Simulation summary

[r2SCAN, against HSE06's band edges] La2O2(O2) [#12], point defect Ag_i: defect's donor level, below the conduction-band bottom = 3.28 eV